Calculated properties

- NaPdPCl6 [P-1]: G0W0 with the Bethe-Salpeter equation (from r2SCAN) computed optical gap E_opt from G_0W_0 plus the Bethe-Salpeter equation 2.18 eV, lowest zero-momentum exciton energy EX (G0W0/BSE) 2.20 eV, S1 exciton binding energy on the G₀W₀ band structure 2.00 eV
- monoclinic ZnC4O4 (zinc squarate) [C2/m, #12]: G0W0 with the Bethe-Salpeter equation (from r2SCAN) (remark: estimated for the indirect exciton, with the direct one at 2.79 eV) computed optical gap E_opt from G_0W_0 plus the Bethe-Salpeter equation 2.17 eV
- trigonal CsNbO2F2 [P31m, #157]: G0W0 with the Bethe-Salpeter equation (from r2SCAN) (remark: estimated for the indirect exciton, with the direct one at 4.30 eV) computed optical gap E_opt from G_0W_0 plus the Bethe-Salpeter equation 3.64 eV
- rhombohedral WO3 (tungsten trioxide) [R3, #146]: G0W0 with the Bethe-Salpeter equation (from r2SCAN) computed optical gap E_opt from G_0W_0 plus the Bethe-Salpeter equation 3.25 eV, lowest zero-momentum exciton energy EX (G0W0/BSE) 3.25 eV, computed excitonic binding energy entering the optical bandgap 0.38 eV [measured: WO3 (P21/c): band gap 2.7 eV]